Computed values

crystal & space group & case & theory & remark & result \\
\hline
isolated neutral Cs–Lu diatomic system & - & lowest electronic state found, spin-unrestricted & scalar-relativistic r2SCAN & - & expectation value of S² (0.9 Å apart) 0.00; expectation value of S² (1 Å apart) 0.00; expectation value of S² (1.1 Å apart) 0.00; expectation value of S² (1.2 Å apart) 0.00; expectation value of S² (1.3 Å apart) 2.01; expectation value of S² (1.4 Å apart) 1.01 \\
free-standing single layer of 1T-ZrS$_{2}$ with one adsorbed fluorine atom & - & - & r2SCAN+rVV10 & - & most stable charge with Fermi level in mid gap -1 e \\
4H-CSi & P6$_{3}$mc, hexagonal & Be atom occupying a C lattice site, on the quasi-cubic site of C, net spin 1 μB at charge +3 and 0 μB at charge +2 & HISS + one-dimensional multiphonon theory with HSE06 coupling & it has rearranged away from the named sites; a lower electronic state was found; the repulsion is overstated; such values missed their lab check badly, and real capture can be far faster & direct multiphonon capture cross-section at 300 K (hole capture at charge +2) 8.3e-20 cm² \\
isolated neutral V–Ta diatomic system & - & lowest electronic state found, relative to the separate atoms & scalar-relativistic LDA & not checked against measurements & interaction energy (0.7 Å apart) 631.1 eV; interaction energy (0.8 Å apart) 354.6 eV; interaction energy (0.9 Å apart) 202.0 eV \\
beta-N$_{4}$Si$_{3}$ & - & defect pair of a vacant Si site and a C atom occupying a Si lattice site, charge 0, spin 1, about C1 symmetry, nucleus: Si with 4 N at 1.70 to 1.84 Å, 3.02 Å from the atom with the most spin & DFT-HSE06 & the ground state is unsure; the isotropic part lacks core polarization & principal ²⁹Si hyperfine value (smallest in size) 4.64 MHz; principal ²⁹Si hyperfine value (middle in size) 6.28 MHz; principal ²⁹Si hyperfine value (largest in size) 6.93 MHz \\
gas-phase dissociative ionization e⁻ + WPhF5 → WF5⁺ + Ph + 2 e⁻ & - & - & r2SCAN-D4//ωB97X-D3(BJ) & not checked against measurements & thermochemical threshold energy at 0 K 11.34 eV \\
the reaction CoCl2* + Al* → AlCl* + CoCl* on Al/Co-terminated CoAl(110) & - & - & harmonic transition-state theory on RPBE//rev-vdW-DF2 & the program warned about an electronic state; the saddle is only one stage's, and another may be higher; DFT didn't follow the whole path & log10 of the backward rate constant in s⁻¹ (300 °C, per site at unit coverages) -3.1 \\
monoclinic polymorph of ZrO$_{2}$ (space group P21/c) & - & clamped to the polar phase's (111) plane at 0% biaxial strain, in its own lowest orientation & DFT (LDA) & not checked against measurements; the monoclinic phase is strongly distorted & shortest edge of the pseudocubic cell 5.045 Å; middle edge of the pseudocubic cell 5.148 Å; longest edge of the pseudocubic cell 5.338 Å \\
alpha-AlF$_{3}$ & - & Ni atom occupying an Al lattice site & DD-RSH-CAM & this method missed its lab check on levels & zero phonon line (electron capture at charge 0) 8.48 eV; relaxation energy (electron capture at charge 0) 1.55 eV; mean phonon energy (electron capture at charge 0) 92 meV; lower bound on the Huang Rhys factor (electron capture at charge 0) 16.8; classical barrier to nonradiative capture (electron capture at charge 0) 7.73 eV; emission peak if radiative (electron capture at charge 0) 6.93 eV \\
the Σ9 (114)[1-10] symmetric tilt grain boundary in bcc W & - & pulled along its normal at 0 K with the lateral lattice held, 34-site bicrystal 4.5 Å across at its narrowest with boundaries 13 Å apart, 520 eV cutoff, strain counted from the clean bicrystal's length & DFT-r2SCAN & - & distance between the W-W neighbours that the load stretches most (at 0% strain) 3.18 Å; radius of the largest void, to the nearest nucleus (at 0% strain) 2.2 Å \\
elementary step COH* → OH* + C* on the silicon-terminated (011) surface of IrSi (indexed with b < a < c) & - & - & harmonic transition-state theory on r2SCAN+rVV10//rev-vdW-DF2 & the same calculation in rev-vdW-DF2 missed its lab check on barriers & log10 of the forward rate constant in s⁻¹ (200 °C) 2.3; log10 of the forward rate constant in s⁻¹ (300 °C) 4.1; log10 of the forward rate constant in s⁻¹ (400 °C) 5.4; log10 of the backward rate constant in s⁻¹ (300 °C, per site at unit coverages) -1.7 \\
Au & Fm-3m & O migration by the interstitial mechanism & RPBE + harmonic transition-state theory on rescaled r2SCAN geometries and vibrations & the same calculation in r2SCAN missed its lab check on diffusivities; most of the impurity would be trapped at vacancies, so a measured diffusivity would be lower & log10 of the diffusivity in m²/s (100 °C) -13.2; log10 of the diffusivity in m²/s (400 °C) -10.1; log10 of the diffusivity in m²/s (800 °C) -8.7; activation energy of diffusion (Arrhenius slope at 400 °C) 0.51 eV; log10 of the diffusion prefactor D0 in m²/s (400 °C) -6.3 \\
m-phase HfO$_{2}$ (P21/c) with a zirconium content of 50% of all cations & - & stress-free, one quasi-random Hf16Zr16O64 cell & DFT (LDA) & not checked against measurements & mean optical permittivity 5.14 \\
gas-phase DI channel e⁻ + SiOI$_{2}$ → 2e⁻ + SiI$_{2}$⁺ + O & - & - & PBE0-D3(BJ)//ωB97X-D3(BJ) & not checked against measurements & thermochemical threshold energy at 0 K 13.93 eV \\
dissociation of TaF$_{2}$ into TaF and F in the gas phase & - & - & B2GP-PLYP-D3(BJ)//ωB97X-D3(BJ) & not checked against measurements; a ground state's spin is unsure; spin-contaminated & bond dissociation energy at 0 K 6.61 eV \\
bare Cu(100) & - & ordered monolayer of the phosphonic acid C8H19O3P (R-PO(OH)2 → RPO3H* + ½ H2, R = octyl) & r2SCAN+rVV10 on rev-vdW-DF2 geometries & not checked against measurements; a small difference, which magnifies errors & reaction energy per added molecule (on going from 3.94 to 4.51 per nm², negative if favourable) -3.9 eV \\